Simulation summary

AM05 gives Ga₂AlBP₄ (#160) (remark: doubtful: it includes the strain energy of another functional's geometry) an E_form of -0.26 eV atom⁻¹.

AM05 predicts that SrPb₂Br₅Cl (#8) (remark: doubtful: it includes the strain energy of another functional's geometry) has an E_form of -1.38 eV atom⁻¹.